Computed values

Compound, Symmetry, Theory, Remark, Volume [Å³/atom]
AlB3P2Sb2, "Cmm2, orthorhombic", MS1, -, 17
CrW3Sb8, P422, r2SCAN, not the ground state, 21
I8Br3Cl, "P1, triclinic", PET-OMAD-S+D3(BJ) (machine-learned potential), -, 36
BiCdMgLi2Sb, "Pmm2, orthorhombic", r²SCAN0, -, 25